Simulation summary

Task: estimate the DFT (PBEsol) result for rhombohedral Li2 Nb1 O6 V1 [No. 146].
Answer: theoretical VBM–CBM gap 2.55 eV

Task: estimate the HSE06 hybrid DFT result for tetragonal O6 Sn1 Sr2 Ti1 [No. 123].
Answer: theoretical VBM–CBM gap 4.22 eV

Q: What does DFT (PBE) give for orthorhombic Nb1 O8 Sc2 Ta1 [No. 71]?
A: The theoretical VBM–CBM gap is 2.14 eV.

Q: What does DFT-LDA give for tetragonal As1 Fe2 Li2 P1 [No. 99] (-0.75% [001] uniaxial strain)?
A: The theoretical VBM–CBM gap is 0.00 eV.

Q: What does RPBE give for tetragonal zirconium oxide (ε_biax = -1.5% in the (001) plane)?
A: The theoretical VBM–CBM gap is 4.14 eV.
In the lab, unstrained ZrO2 (tetragonal, P42/nmc) shows a band gap of 5.8 eV.

Task: estimate the DFT (PBEsol) result for monoclinic Ge1 Ni1 Pd1 Si1 [No. 6] (-3% [100] uniaxial strain).
Answer: theoretical VBM–CBM gap 0.00 eV

Q: What does r2SCAN meta-GGA give for Bi2RuFeO6 [R3] (+2.4% uniaxial strain along [0001])?
A: The theoretical VBM–CBM gap is 0.00 eV.

Q: What does HSE06@PBE give for trigonal Cd2 S2 Se1 Zn1 [No. 156] (ε_biax = +0.75% in the (0001) plane)?
A: The theoretical VBM–CBM gap is 1.61 eV.

Task: estimate the HSE06@PBE result for tetragonal Ba1 Ca1 O6 Zr2 [No. 123].
Answer: theoretical VBM–CBM gap 5.14 eV

Q: What does HSE06@PBE give for tetragonal hafnium germanate (HfGeO4) [No. 115]?
A: The theoretical VBM–CBM gap is 2.37 eV.

Task: estimate the GFN1-xTB (tight binding) result for monoclinic ordered Sn0.2Si0.8C [No. 8] (-0.5% [010] uniaxial strain).
Answer: theoretical VBM–CBM gap 1.81 eV

Task: estimate the r2SCAN+rVV10 result for GeSSe [P3m1] (on the lattice of SnSSe) (remark: doubtful: so small a gap may close between the k-points).
Answer: theoretical VBM–CBM gap 0.05 eV